Q: What does HSE06 on r2SCAN geometries give for an H atom (neighbours In at 1.82 Å (which has 3 O); nearest O at 2.70 and 2.77 Å) at an O vacancy holding one H (charge -1; as H on metal; the missing O was bonded to 4 In; nearest metals In at 1.9 Å, In at 2.0 Å, In at 2.5 Å, In at 2.7 Å and Ga at 3.6 Å) in InGaZnO4 (amorphous, low density, 5.53 g/cm³) (remark: such values missed their lab check, which had only other elements; a learned potential made the glass; metals trap two of the electrons, and in HSE06 such forms are almost never as stable as charge +1; includes a lasting rearrangement of the glass)?
A: The ²H quadrupolar coupling constant (C_Q) is 0.046 MHz and the electric field gradient asymmetry parameter is 0.07.

Q: What does scalar-relativistic r2SCAN give for a free pair of neutral cobalt and tin atoms (lowest-energy state found, separate α and β spatial orbitals) (remark: spin-contaminated, so the true ground state's may differ)?
A: The net unpaired electron count at an internuclear distance of 1.3 Å is 1, the net unpaired electron count at an internuclear distance of 1.8 Å is 1, the net unpaired electron count at an internuclear distance of 2 Å is 1 and the net unpaired electron count at an internuclear distance of 2.2 Å is 1.